formula & case & theory & remark & result \\
\hline
N vacancy near the interface of a SiO2 layer on the polar faces of GaN & GaN (000-1) N-face against SiO2, interface 2, 5.9 Å into GaN, site bonded to 4 Ga & HSE06 & one site in one model; this method missed its lab check & E_T,vert(0→-1) − E_V(GaN) 3.80 eV; relaxation energy after the vertical transition from charge 0 to -1 0.70 eV; E_T,vert(-1→0) − E_V(GaN) 2.33 eV; relaxation energy after the vertical transition from charge -1 to 0 0.78 eV; mass-weighted distortion ΔQ (0/-1) 3.1 amu^½ Å \\
H interstitial defect near the Al2O3–GaN(0001) interface & 1.3 Å from interface 1 on the GaN side, Ga-polar GaN(0001)/Al2O3, bound to 1 N in the +1 charge state and 1 Ga in the -1 state & HSE06 & one site in one model; a metastable level; the H stays a proton, with its electrons on the stack's own atoms; this method missed its lab check; includes rebonding & E_T,vert(0→+1) − E_V(GaN) 1.62 eV; relaxation energy after the vertical transition from charge 0 to +1 1.44 eV; mass-weighted distortion ΔQ (+1/0) 10.0 amu^½ Å \\
an N vacancy near the interface of pseudomorphic Al0.25Ga0.75N on GaN(0001) & 6.2 Å into the GaN from interface 2, the N face, (000-1), of GaN against Al0.25Ga0.75N, at a site bonded to 4 Ga & HSE06 & one site in one model; a metastable level; this method missed its lab check & E_T,vert(+2→+1) − E_V(GaN) 1.33 eV; relaxation energy after the vertical transition from charge +2 to +1 0.93 eV; E_T,vert(+1→+2) − E_V(GaN) -0.37 eV; relaxation energy after the vertical transition from charge +1 to +2 0.77 eV; mass-weighted distortion ΔQ (+2/+1) 3.6 amu^½ Å \\